Within r²SCAN, Mg<sub>3</sub>Pt<sub>3</sub>Al (space group Cmmm) is found to have a ΔE<sub>f</sub> of -0.8 eV per atom.